{"compound": "Sn3GeSe4", "space_group": "Pm", "method": "rVV10", "unit-cell edge length a [angstrom]": 4.579, "unit-cell edge length b [angstrom]": 4.166, "cell parameter along the c axis [angstrom]": 11.68}
{"compound": "Co3Al4", "space_group": "R-3m", "method": "HSE03", "average DOS within approximately ±0.2 eV of the Fermi level [states/eV per atom]": 0.562}
{"compound": "Ca2CdI6", "space_group": "P-31m", "method": "rVV10", "elastic modulus C13 [GPa]": 10.24, "elastic modulus C33 [GPa]": 24.12, "elastic modulus C44 [GPa]": 6.32, "ν (Hill average)": 0.294}
{"compound": "Pt4Cu5Ge(100)", "space_group": "P-1", "system": "8.5 Å film", "method": "DFT-LDA", "remark": "doubtful: it includes the strain energy of another functional's geometry", "surface energy σ [J/m^2]": 2.37}
{"compound": "LaRuSn", "system": "(001) thin film, about 10 Å thick (on the ordered crystal's own axes), with Y for the outermost La", "method": "HSE", "average DOS within approximately ±0.2 eV of the Fermi level [states/eV per atom]": 0.339}
{"compound": "ZrScIr3In2", "space_group": "Pm", "method": "HSE", "theoretical bandgap energy [eV]": 0.00}
{"compound": "InGaN2(100)", "space_group": "Pmc21", "system": "8.3 Å film", "method": "DFT-LDA", "CBM depth below vacuum [eV]": 4.86}
{"compound": "RbKSr2I6", "space_group": "R3", "method": "HSE", "theoretical widest gap in the density of states around EF [eV]": 5.004, "theoretical energy separation between the highest filled and lowest empty states [eV]": 5.004}
{"compound": "Sr2CaPd3Sb4", "space_group": "P-4m2", "system": "neutral Sb-on-Pd antisite defect (5-fold site), 30-atom cell", "method": "GGA-PBEsol", "average DOS within approximately ±0.4 eV of the Fermi level [states/eV per atom]": 0.423}
{"compound": "CoNiInSb", "space_group": "P21", "system": "(001) surface, 15.3 Å film", "method": "r²SCAN", "average DOS within approximately ±0.2 eV of the Fermi level [states/eV per atom]": 0.586}
{"compound": "HfTiS2Se2", "space_group": "P2/m", "method": "rev-vdW-DF2", "average DOS within approximately ±0.4 eV of the Fermi level [states/eV per atom]": 0.239}
{"compound": "ZrOTe", "space_group": "P4/nmm", "system": "freestanding sheet, 2 layers", "method": "DFT-LDA", "ionization potential (IP) [eV]": 5.38}
{"compound": "W2Al(11-20)", "space_group": "P-3m1", "system": "11.1 Å film", "method": "GGA-PBEsol", "surface energy σ [J/m^2]": 2.69}
{"compound": "cubic SrTiO3", "space_group": "Pm-3m", "system": "Bi substituting for Sr, 1 in 8", "method": "r²SCAN", "unit-cell edge length a [angstrom]": 3.914, "average of the 12 shortest interatomic distances from the doping site [angstrom]": 2.726, "relative change in volume per atom [%]": 0.070}
{"compound": "TaTe3", "space_group": "P21/m", "system": "neutral Te vacancy (site 5 of 6), 32-atom cell", "method": "vdW-DF-cx", "remark": "doubtful", "total magnetization of the cell [Bohr magnetons]": 0.011}
{"compound": "CdI2", "space_group": "P-3m1", "system": "freestanding sheet, 2 layers", "method": "mBEEF", "ionization potential (IP) [eV]": 6.92}